Computed values

Crystal; Case; Functional; Remark; Result
reaction Ru(CH2CHCHCH2)(PhEt)* → Ru(PhEt)* + CH2CHCHCH2* on Ru(10-11); PhEt: ethylbenzene; harmonic transition-state theory on optB88-vdW//rev-vdW-DF2; "the same calculation in rev-vdW-DF2 missed its lab check on barriers; the barrier may be far too high, as the path may not begin at the reactant's lowest pose; the saddle is mainly another motion than the bond's breaking"; "log10(kf/s⁻¹) at 200 °C 8.1; log10(kf/s⁻¹) at 300 °C 9.1; log10(kf/s⁻¹) at 400 °C 9.8; log10 of the reverse rate coefficient in s⁻¹ per surface site at 300 °C, for unit coverages of the reacting species 7.7; reactive sticking coefficient at 300 °C (log10) 0.0"
the reaction SiCl* + H* → HCl* + Si* on Mo(111); -; harmonic transition-state theory on rev-vdW-DF2; "this method missed its lab check on barriers; probably too high; only an estimate, as no saddle converged; a reactant or product has no intact minimum"; "log10 of the forward rate constant in s⁻¹ at 200 °C, per site at unit coverages -0.1; log10 of the forward rate constant in s⁻¹ at 300 °C, per site at unit coverages 2.4; log10 of the forward rate constant in s⁻¹ at 400 °C, per site at unit coverages 4.2"
Zn(C2H5)(acac)(ads) → Zn(C2H5)(ads) + acac(ads) on Rh(111); acac: acetylacetonate; harmonic transition-state theory on RPBE//rev-vdW-DF2; the reactant is unbound in this method, so this means little; "log10(kf/s⁻¹) at 200 °C 12.7; log10(kf/s⁻¹) at 300 °C 12.7; log10(kf/s⁻¹) at 400 °C 12.8"
the reaction cyclo[CCHCHCHCH]* → CHCHCHCHC* on Ir(111); -; harmonic transition-state theory on r²SCAN+rVV10//rev-vdW-DF2; the same calculation in rev-vdW-DF2 missed its lab check on barriers; "log10(kf/s⁻¹) at 200 °C 4.3; log10(kf/s⁻¹) at 300 °C 5.9; log10(kf/s⁻¹) at 400 °C 7.0; log10 kr (s⁻¹) for the reverse reaction at 300 °C -1.7"